Computed values

crystal	space group	theory	result
TbAsO4	I41/amd	the study of doping limits (r2SCAN, against HSE06's band edges)	n-type doping limit (E_CBM − E_F) 0.53 eV
iridarsenite (IrAs2)	-	the study of doping limits (r2SCAN, against HSE06's band edges)	n-type doping limit (E_CBM − E_F) -0.98 eV; E_F − E_V at the p-type doping limit -0.94 eV; max(n-type doping limit below CBM, p-type doping limit above VBM) -0.94 eV
ordered Sr1.25Ca0.75Si	Pm	the study of doping limits (r2SCAN, against HSE06's band edges)	n-type doping limit (E_CBM − E_F) -0.557 eV; E_F − E_V at the p-type doping limit -0.10 eV
wurtzite-stannite Cu2MgSiS4	-	the study of doping limits (r2SCAN+rVV10, against HSE06's band edges)	n-type doping limit (E_CBM − E_F) 2.05 eV; E_F − E_V at the p-type doping limit 0.14 eV; max(n-type doping limit below CBM, p-type doping limit above VBM) 2.05 eV
K2CuTaO4	P4/mmm	the study of doping limits (r2SCAN, against HSE06's band edges)	n-type doping limit (E_CBM − E_F) 0.68 eV
YP5	P21/m	the study of doping limits (r2SCAN, against HSE06's band edges)	n-type doping limit (E_CBM − E_F) -1.16 eV
ordered CuInTe1.5S0.5	C2	the study of doping limits (r2SCAN+rVV10, against HSE06's band edges)	n-type doping limit (E_CBM − E_F) 0.20 eV; E_F − E_V at the p-type doping limit -0.29 eV
cubic BP	-	the study of doping limits (r2SCAN, against HSE06's band edges)	n-type doping limit (E_CBM − E_F) -1.006 eV; E_F − E_V at the p-type doping limit -0.94 eV
La4Ga2O9	P21/c	the study of doping limits (r2SCAN, against HSE06's band edges)	n-type doping limit (E_CBM − E_F) 1.12 eV; E_F − E_V at the p-type doping limit 1.21 eV
chalcopyrite MgSiAs2	-	the study of doping limits (r2SCAN, against HSE06's band edges)	n-type doping limit (E_CBM − E_F) 0.08 eV; E_F − E_V at the p-type doping limit 0.04 eV; max(n-type doping limit below CBM, p-type doping limit above VBM) 0.08 eV
Al2GeTe	I-42d	the study of doping limits (r2SCAN+rVV10, against HSE06's band edges)	n-type doping limit (E_CBM − E_F) 0.26 eV; E_F − E_V at the p-type doping limit 0.22 eV; min(n-type doping limit below CBM, p-type doping limit above VBM) 0.22 eV
Ba2SiSe4	P21/m	the study of doping limits (r2SCAN, against HSE06's band edges)	n-type doping limit (E_CBM − E_F) 0.99 eV